| formula | case | method | remark | result |
|---|---|---|---|---|
| dehydroxylated α-quartz SiO₂(0001) with siloxane bridges | etch step (*O)3SiF + HF(g) → (*O)2SiF2 + *OH (HF breaking the Si-O back bond; once the site has reacted with 1 HF), 1.44 nm² slab model | transition-state theory on r2SCAN+rVV10 | this method missed its lab check on barriers | log10(r/s⁻¹) for barrier crossing per vacant site from the gas at 1 Torr and 25 °C -10.9; log10(r/s⁻¹) for barrier crossing per vacant site from the gas at 1 Torr and 250 °C -5.2; log10(r/s⁻¹) for barrier crossing per vacant site from the gas at 1 Torr and 600 °C -2.1; log10 of the forward rate constant (s⁻¹) at 25 °C, starting from the adsorbed reactant -6.6; log10 of the forward rate constant (s⁻¹) at 250 °C, starting from the adsorbed reactant 1.2; log10 of the forward rate constant (s⁻¹) at 600 °C, starting from the adsorbed reactant 5.3 |
| amorphous In-Ga-Zn oxide (In:Ga:Zn = 2:1:2) | In atom (bonded to 5 O at 2.06 to 2.23 Å), defect-free, quenched sample 5 | LAK on r2SCAN geometries | such values missed their lab check, which had only other elements; a learned potential made the glass | C_Q (e²qQ/h) of ¹¹⁵In 271 MHz |